First-principles data

IrMoO5 (Pmma) by r²SCAN -> N(E) within ~0.4 eV of E_F 0.344 states/eV per atom
monoclinic MoWO4 (Pc), at the lattice parameters of HfWO4 by GGA-PBE -> N(E) within ~0.4 eV of E_F 0.699 states/eV per atom
monoclinic ZrTiGe2Si2 (P2), +1% biaxial strain in (001), no Poisson relaxation by GGA-PBE -> N(E) within ~0.4 eV of E_F 0.386 states/eV per atom, energy difference ΔE with respect to the unstrained lattice 2.580 meV atom⁻¹, mean biaxial stress (tension positive) 2.612 GPa
rhombohedral Li3Fe3TeO8 (R-3m), under uniaxial strain of +0.8% in the [0001] direction by GGA-PBEsol (remark: doubtful) -> N(E) within ~0.4 eV of E_F 0.397 states/eV per atom, spin polarization P close to the Fermi level -86.44 %
V2PBr (Amm2) by LDA -> N(E) within ~0.4 eV of E_F 0.911 states/eV per atom, highest spin magnetic moment among all atomic sites 1.330 μB
Hf3Zr3TiN7 (I4mm), -2.4% biaxial strain in the (100) plane by GGA-PBE -> N(E) within ~0.4 eV of E_F 0.335 states/eV per atom, energy difference ΔE with respect to the unstrained lattice 23.51 meV atom⁻¹, mean biaxial stress (tension positive) -13.72 GPa
tetragonal Bi (P4/nmm) by optB88-vdW -> N(E) within ~0.4 eV of E_F 0.596 states/eV per atom
HfNbTi2O8 (Cmm2), +2% uniaxial strain along [100], other dimensions held by GGA-PBEsol -> N(E) within ~0.4 eV of E_F 0.347 states/eV per atom, spin polarization P close to the Fermi level 40.12 %, highest spin magnetic moment among all atomic sites 0.306 μB, energy difference ΔE with respect to the unstrained lattice 5.847 meV atom⁻¹, longitudinal stress in uniaxial tension (+) or compression (−) 8.636 GPa